* corundum (Al2O3), complex of a Cu interstitial and N substituting for O: HSE06 hybrid DFT (remark: N_O–Cu_i(+5) may not be converged) pair binding energy for (N_O-Cu_i)[+5] from N_O[+3] + Cu_i[+2] (isolated defects minus complex) -1.68 eV
* HfSiO4 (space group I41/amd), F on O's site next to interstitial H: HSE06 hybrid DFT (remark: some electrons of F_O–H_i(-4) may be the host's own; the host may rearrange around F_O(-1)) pair binding energy for (F_O-H_i)[−4] from F_O[−1] + H_i[−1] + 2 e⁻ (isolated defects minus complex) 0.32 eV
* monoclinic HfO2 (space group P21/c), Si on Hf's site next to Si on Hf's site: HSE06 hybrid DFT (remark: some electrons of Si_Hf–Si_Hf(-4) may be the host's own; Si_Hf–Si_Hf(-4) may not be converged; some electrons of Si_Hf(-2) may be the host's own) pair binding energy for (Si_Hf-Si_Hf)[−4] from Si_Hf[−2] + Si_Hf[−2] (isolated defects minus complex) -0.37 eV
* monoclinic Ga2O3, oxygen–gallium divacancy: HSE06 hybrid DFT (remark: v_Ga–v_O can rearrange into a lower defect; v_Ga can rearrange into a lower defect) pair binding energy for Fermi level at the conduction band minimum (isolated defects minus complex) 0.68 eV, pair binding energy for neutral pair from neutral constituents (isolated defects minus complex) 5.30 eV